Simulation summary

HSE12 gives the Mg-Sc-Fe compound MgSc2Fe [P4/mmm, No. 123] (biaxially strained by +2% in the (001) plane, cell otherwise fixed) an elastic strain energy of 9.508 meV/atom and a mean biaxial stress (tension positive) of 3.815 GPa.
SevenNet-0 (machine-learned potential) gives zinc-blende BeS ((111) in-plane biaxial strain of -1.5%) an elastic strain energy of 4.186 meV/atom and a mean biaxial stress (tension positive) of -3.154 GPa.
rev-vdW-DF2 gives Sc2CF2 [R-3m, No. 166] (shear strain of +1.5% between the [11-20] and [0001] directions) an elastic strain energy of 0.100 meV/atom and a τ of 0.140 GPa.
PBEsol predicts that the indium aluminum nitride In4AlN5 [Cm, No. 8] ((001) in-plane biaxial strain of -1.5%) has an elastic strain energy of 4.339 meV/atom and a mean biaxial stress (tension positive) of -3.155 GPa.
MACE-MPA-0 (machine-learned potential) gives PtCu3 [Pm-3m] (-3% uniaxial strain along [110]) an elastic strain energy of 6.871 meV/atom and a uniaxial normal stress (compression negative) of -5.998 GPa.
r2SCAN predicts that the copper cadmium hafnium selenide Cu2CdHfSe4 [I-42m, No. 121] (-1% strain applied along the [001] axis) has an elastic strain energy of 0.270 meV/atom and a uniaxial normal stress (compression negative) of -0.328 GPa.
PET-OMAD-S (machine-learned potential) predicts that AuK2Rb2Br2Cl [P2/m, No. 10] (biaxially strained by +3.6% in the (001) plane, cell otherwise fixed) has an elastic strain energy of 8.302 meV/atom and a mean biaxial stress (tension positive) of 0.950 GPa.
PBEsol predicts that SnGe7C2 [I-4m2] (+1.5% uniaxial strain along [100]) has an elastic strain energy of 1.608 meV/atom and a uniaxial normal stress (compression negative) of 1.652 GPa.